crystal, symmetry, case, theory, remark, anharmonic fundamental frequency in the independent-mode approximation [cm^-1], first-overtone band position including anharmonicity [cm^-1], ν_anh(0→1) with D replacing H [cm^-1], ν(H)/ν(D) (anharmonic), relative anharmonic shift from the harmonic wavenumber [%]
diamond-cubic Ge, Fd-3m, "substitutional Sn neighboring a H interstitial defect (Sn(Ge)–Hᵢ), at the measured lattice, charge -1, C3v symmetry, local vibrational mode: the highest of 2, mainly a stretch of Ge-H", r2SCAN meta-GGA, the cell may be too small; the neighbours' giving way would lower it by roughly 3%, 1330, 2576, 963, 1.382, -6.6
2H-WS₂, P6₃/mmc, "substitutional N on the S site neighboring a H interstitial defect (N(S)–Hᵢ), 2H polytype, at the measured lattice, charge 0, C3v symmetry, local vibrational mode: the highest of 4, mainly a stretch of N-H", r2SCAN meta-GGA, -, 3312, 6468, 2455, 1.349, -4.4
zinc-blende ZnS, F-43m, "substitutional Al on the Zn site neighboring a H interstitial defect (Al(Zn)–Hᵢ), charge 0, C3v symmetry, local vibrational mode: the highest of 5, mainly a stretch of Al-H", r2SCAN meta-GGA, the neighbours' giving way would lower it by roughly 3%, 1618, 3194, 1168, 1.386, -2.7